{"compound": "Ce2SF4", "space_group": "R-3m", "method": "r²SCAN+U", "electric field gradient V_zz at S [×10²¹ V/m²]": -1.21, "EFG asymmetry parameter η at the S site": 0.12, "absolute value of the nuclear quadrupole coupling constant of sulfur [MHz]": 2.02, "highest nuclear quadrupole resonance frequency of sulfur [MHz]": 1.01}
{"compound": "Sr3CuSb2O9", "space_group": "C2/m", "method": "r2SCAN", "m_h* along b [m_e]": 0.77, "effective mass of holes at an angle of 16° to [10−1] [m_e]": 18}
{"compound": "triclinic C18H24MgN2O10", "space_group": "P-1", "method": "r²SCAN+rVV10", "cell volume per atom [Å^3/atom]": 9.2}
{"compound": "monoclinic CeCs2Pm2Se6", "space_group": "C2/m", "method": "r²SCAN+rVV10", "nearest-neighbour Ce–Se distance [Å]": 2.86, "nearest-neighbour Pm–Se distance [Å]": 2.94, "nearest-neighbour Cs–Se distance [Å]": 3.61}
{"compound": "tetragonal Al2Fe9Y", "space_group": "P4/mbm", "method": "r2SCAN", "D(E_F) [per eV per atom]": 0.68}
{"compound": "orthorhombic La2Pd2RhScSn3", "space_group": "Amm2", "method": "r2SCAN", "lanthanum 5d occupation number per atom": 2.2, "mean energy of the filled lanthanum 5d states measured from the Fermi level [eV]": -2.34, "lanthanum 4f occupation number per atom": 0.2, "mean energy of the filled lanthanum 4f states measured from the Fermi level [eV]": -1.77, "scandium 3d occupation number per atom": 1.6, "mean energy of the filled scandium 3d states measured from the Fermi level [eV]": -1.91}
{"compound": "Ba4SrAl6", "space_group": "P-6m2", "method": "r2SCAN", "average Bader volume per Ba atom [Å3]": 30.9, "average Bader volume per Sr atom [Å3]": 24.8, "average Bader volume per Al atom [Å3]": 33.7}
{"compound": "hexagonal CePt2Zn", "space_group": "P63/mmc", "method": "r2SCAN", "nearest-neighbour Pt–Zn distance [Å]": 2.64, "nearest-neighbour Ce–Pt distance [Å]": 3.00}
{"compound": "CuPuBr6", "space_group": "C2/m", "method": "r²SCAN+rVV10", "local magnetic moment on Cu [μ_B]": -0.50, "local magnetic moment on Pu [μ_B]": 4.08}
{"compound": "rhombohedral Fe3O24P6W", "space_group": "R3", "method": "r²SCAN+U", "total magnetic moment per atom [μB per atom]": 0.24}
{"compound": "tetragonal HfLaRh2", "space_group": "P4/mmm", "method": "r2SCAN", "formation enthalpy [eV atom⁻¹]": -0.79}
{"compound": "tetragonal B2Hf2Ru5V", "space_group": "P4/mbm", "method": "r2SCAN", "free-carrier plasma frequency [eV]": 2.68, "RMS Fermi velocity [×10⁵ m/s]": 3.32, "ρ_0 × λ [×10⁻¹⁶ Ω m²]": 24.5, "ω_p,min [eV]": 2.58, "highest plasma frequency ω_p in any direction [eV]": 2.87, "best-axis ρλ [×10⁻¹⁶ Ω m²]": 20.3}
{"compound": "monoclinic Ba2Si2Zn", "space_group": "C2/m", "method": "r2SCAN", "average Bader volume per Ba atom [Å3]": 29.4, "average Bader volume per Zn atom [Å3]": 22.0, "average Bader volume per Si atom [Å3]": 30.8}
{"compound": "orthorhombic Ca3Cu2Ir2Si4", "space_group": "Immm", "method": "r2SCAN", "R(450 nm) [%]": 44, "R(550 nm) [%]": 52, "R(633 nm) [%]": 54, "R(650 nm) [%]": 54}
{"compound": "orthorhombic C7ClF4N", "space_group": "Pca21", "method": "HSE06", "calculated smallest direct band-gap energy E_g,dir [eV]": 4.47, "calculated SOC-corrected band gap [eV]": 4.47}
{"compound": "LuMnF5", "space_group": "C2/c", "method": "r²SCAN+U shifted to the HSE06 gap", "n (λ = 589 nm, E at 3° to c)": 1.46, "index of refraction at 589 nm approximately perpendicular to the bc-plane": 1.48, "refractive index along the b axis at 589 nm": 1.48}